DFT results

A Zr atom (in H2O2Zr; bonded to 2 O, and to 2 O of the surface) of the adsorbed product of the step O-H* + O-Zr(OH)3* → (O)2Zr(OH)2* + H2O (earlier: ZrCl4 binds at O-H and loses Cl as HCl, then H2O replaces the grafted group's Cl with OH, releasing HCl (three times)) on surface-hydroxylated m-HfO2(-111) (2.3 OH_t and 2.3 OH_br per nm²) (coverage 0.76 per nm²) was studied in r2SCAN on r2SCAN+rVV10 geometries (remark: the product may have lower forms), where its Bader charge on Zr in the ground state equals 2.57 e, its final-state partial charge on Zr from Bader analysis, including the charge of the core hole equals 2.64 e and its core-hole-induced increase in the adsorbate's Bader electron count (overestimates CT) equals 0.62.

the aqueous conversion of [Y(C4H3O6)(H2O)6] (capped square antiprismatic, singlet, ligand bound by 1 alcohol O and 2 carboxyl O, protonated at alcohol O) to [Y(C4H3O6)(H2O)4] (capped trigonal prismatic, singlet, ligand bound by 1 alcohol O and 2 carboxyl O, protonated at alcohol O) (balanced by liquid water; ligand, in any protonation state: L-tartrate) was studied in LC-ωPBE-D3(BJ)/SMD//B3LYP-D4 with no outer waters (remark: not checked against measurements), where its standard Gibbs free energy change at 25 °C equals -22.4 kJ mol⁻¹.

Within rev-vdW-DF2, a 4-atom Zn cluster on bare Si(100), with buckled dimers (p(2×2)) (unreacted with the surface) (remark: the same calculation in r2SCAN+rVV10 missed its lab check) is found to have an E(heaped or upright) − E(flat-lying) of 0.28 eV.

Within r2SCAN+rVV10//rev-vdW-DF2, the reaction Ni(CH2CHCH2)2* → Ni(CH2CHCH2)(CH2CHCH)* + H* on Al/Ni-terminated NiAl(110) precovered with 6.4 CH3 per nm² (0.94 nm² cell) (remark: the same calculation in rev-vdW-DF2 missed its lab check on clean surfaces' barriers; the barrier may be far too high, as the path may not begin at the reactant's lowest pose; it binds differently on the clean surface) is found to have a change in transition-state energy from the clean surface, with both energies relative to the gas of 1.05 eV.

Within HSE06, a C atom (bonded to 3 Si at 1.85 to 1.86 Å and 1 Sb at 2.16 Å; bonded to the added Sb; 1.4 Å into the 4H-SiC from the interface at the Si face (0001) of 4H-SiC) at a Si dangling bond (backed by three C) with Sb in place of the Si (charge 0; 0.3 Å into the 4H-SiC from the interface at the Si face (0001) of 4H-SiC) in a stack of SiO2/4H-SiC structure with polar interfaces (remark: one small model of the interface) is found to have an IAO partial charge on C in the ground state of -1.07 e.

A Ga atom (bonded to 4 O; 3.35 Å from the defect) at an O vacancy (charge 0; the missing O was bonded to 2 In and 1 Ga; nearest metals Ga at 1.5 Å, In at 1.7 Å, In at 2.2 Å, Ga at 3.3 Å and Ga at 3.5 Å) in a-In–Ga–Zn–O with cation ratio In:Ga:Zn = 1:1:2 was studied in r²SCAN (remark: not checked against measurements; a learned potential made the glass; with the core hole its sign may differ), where its initial-state chemical shift of the Ga 1s binding energy from its mean in the defect-free film equals -0.17 eV and its initial-state Ga 1s core-level binding energy shift relative to the same atom in the defect-free structure equals -0.16 eV.

Within rev-vdW-DF2, the reaction Si3H8* + Br* → SiH3SiH2SiH2* + HBr* on Si-terminated tetragonal WSi2(112) precovered with 6.4 Br per nm² (1.24 nm² cell) (remark: this method missed its lab check on clean surfaces' barriers; the surface itself rearranges; the layer rearranges into a lower form than its reference; the layer has a lower arrangement that the search missed; the barrier may be too high, as the path starts above the reactants' lowest state; the layer rearranges into a higher form than its reference, and a lower one may exist) is found to have an activation barrier for the back reaction starting from separately adsorbed products of 0.87 eV.

Within r2SCAN+rVV10, a wurtzite-phase Zn0.67Mg0.33O (0001) layer between two grounded Al-terminated RhAl (001) contacts (8 cation planes thick, ordered alloy with zigzag chains of the rarer cation, CsCl-type RhAl strained to fit the film, single domain) (remark: the same calculation in HSE06 missed its lab check; the electrode is strained by up to 5.8%; an interface reacted; a band edge is near the Fermi level in r2SCAN+rVV10, so carriers may spill into the film) is found to have an electron barrier height for polarization directed away from the interface of -0.77 eV, an electron barrier height for polarization directed toward the interface of -0.16 eV, a hole barrier height for polarization directed away from the interface of 2.90 eV and a p-type Schottky barrier with polarisation pointing towards the interface of 2.29 eV.

C on O's site next to interstitial Li in β-Ga2O3 (C2/m) (charge -1, on the O site with 4 Ga at 1.87 to 2.07 Å, atom: Li with 3 O at 1.80 to 1.89 Å, 1 C at 2.21 Å and 2 Ga at 2.25 to 2.30 Å, part of the defect) was studied in HSE06 ΔSCF on r2SCAN geometries (remark: such values missed their lab check, which had only other elements), where its Li 1s core-level binding energy shift relative to substitutional Li on the Ga site in charge state -2 equals 0.72 eV.

Within r2SCAN+rVV10, the reaction Cl* + SiH3* → SiH3Cl (ligand's removal by a reducing agent's fragment; following SiH3Cl → SiH3* + Cl*; the grafted Si is bonded to four Ta of the surface) on unpassivated Ta(110) surface (1.23 nm² cell) (remark: not checked against measurements) is found to have a reaction energy ΔEr to the isolated products of 4.18 eV.

Within PBE0-D3(BJ)//ωB97X-D3(BJ), the reactant complex of the gas-phase abstraction Ir(acac)(cod) + CH3 → Ir(CH3C(O)CHC(CH2)O)(cod) + CH4 (doublet; acac: acetylacetonate, cod: 1,5-cyclooctadiene) (remark: not checked against measurements) is found to have a ΔH(298 K) relative to separated reactants of -72.2 kJ mol⁻¹.

An O atom (bonded to 1 In, 1 Ga and 1 Zn; to 2 In, 1 Ga and 1 Zn without the defect; 3.11 Å from the defect) at two interstitial H from a split H2 (charge 0; as one H on metal and a hydroxyl; the metals nearest to either H are In at 1.7 Å, Zn at 2.4 Å, Zn at 2.4 Å, In at 2.8 Å and Zn at 3.4 Å) in InGaZnO4 in a low-density amorphous state at 4.75 g/cm³ was studied in LAK on r2SCAN geometries (remark: such values missed their lab check; a learned potential made the glass; the structure isn't a minimum in HSE06), where its electric quadrupole coupling constant C_Q of the O-17 nucleus equals -3.27 MHz.